DFT results

formula, space group, case, functional, remark, result
O-site vacancy in an amorphous InGaZnO4 model cooled at 270 K/ps, -, "structure 3, 168 atoms per cell", DD-PBE0 + transition-state theory with r2SCAN prefactors, a learned potential made the glass; not checked against measurements; corrected for the glass's own relaxation, "log10 of the defect diffusion coefficient in cm²/s at 100 °C, with the Fermi level at the CBM and trapping at charge 0 -33.8; log10 of the defect diffusion coefficient in cm²/s at 200 °C, with the Fermi level at the CBM and trapping at charge 0 -26.7; log10 of the defect diffusion coefficient in cm²/s at 300 °C, with the Fermi level at the CBM and trapping at charge 0 -22.1; log10 of the defect diffusion coefficient in cm²/s at 400 °C, with the Fermi level at the CBM and trapping at charge 0 -18.9"
the gas-phase dissociative electron attachment e⁻ + IrH(CO) → IrH⁻ + CO, -, -, r2SCAN-D4//ωB97X-D3(BJ), not checked against measurements, thermodynamic threshold (T = 0 K) 1.51 eV
aqueous-phase ligand substitution step [Ni(H2O)6]²⁺ + C3H4N2 ⇄ [Ni(C3H4N2)(H2O)5]²⁺ + H2O, -, "ligand, in any protonation state: imidazole", PBE0-D3(BJ)/SMD//B3LYP-D4 with 12 explicit outer waters, the same calculation in ωB97M-V/SMD missed its lab check; the method's mean absolute error on like measurements is 2.2 log units, log K for binding at 25 °C 4.7
(001)-oriented anatase TiO2/GeO2 superlattice, -, "period of 2 + 2 cation planes, relaxed to zero stress", DFT-PBEsol, not checked against measurements, energy relative to 0.5 anatase TiO2 + 0.5 rutile GeO2 134.7 meV per formula unit
VRh, P4/mmm, r2SCAN structure, LAK + Boltzmann transport with a constant mean free path, not checked against measurements; the lattice has imaginary phonons at 295 K in one or more functionals, three-axis-averaged transverse orbital Δρ/ρ(0) at Bℓ = 100 T nm (ℓ the mean free path) 0.35 %; three-axis-averaged transverse orbital Δρ/ρ(0) at Bℓ = 1000 T nm (ℓ the mean free path) 10 %; orbital Δρ∥/ρ0 averaged over three axes at Bℓ = 100 T·nm 0.15 %; orbital Δρ∥/ρ0 averaged over three axes at Bℓ = 1000 T·nm 4.4 %
Si-F cleavage by H2O(l) in Si(OH)F2-F, -, "microsolvated by 3 additional waters, in pure water, associative channel", ωB97M-V/C-PCM//B3LYP-D4, "this method missed its lab check; in ωB97M-V/SMD it lies below a neighboring minimum, so is no barrier from that side", "relative free energy of the second transition structure (H transfer) at 25 °C, with the sum of the isolated reactants set to zero 16.6 kJ/mol"
gaseous BeCl2⁻, -, "doublet, anion of: beryllium dichloride", ωB97X-D3(BJ), -, "vibrational wavenumber in the harmonic approximation (mode 1 out of 3, lowest first) 192 cm⁻¹; vibrational wavenumber in the harmonic approximation (mode 2 out of 3, lowest first) 503 cm⁻¹; vibrational wavenumber in the harmonic approximation (mode 3 out of 3, lowest first) 709 cm⁻¹"
Nb2Se3, P2_1/m, "r2SCAN-relaxed structure, b < a < c", LAK, -, "resistivity × mean free path (constant MFP, based on direction-averaged conductivity) 47.5 ×10⁻¹⁶ Ω m²"